{"formula": "Mn4(P4O13)(PO4)(P2O7)", "sg": "P-1", "xc": "r²SCAN+U shifted to the HSE06 gap", "calculated offset of the absorption onset above the band gap [eV]": 0.06, "direct-transition absorption onset at α = 10 × 10⁴ cm⁻¹ [eV]": 3.07, "linear absorption coefficient (direct transitions, 589 nm) [per μm]": 0.00, "theoretical maximum power conversion efficiency of a 0.5 μm thick solar cell from direct absorption [%]": 16.5}
{"formula": "VTl4Cl7", "sg": "C2/m, monoclinic", "xc": "r²SCAN+U+rVV10", "magnitude of the spin contribution to the vanadium magnetic moment in the presence of SOC [μB]": 1.75}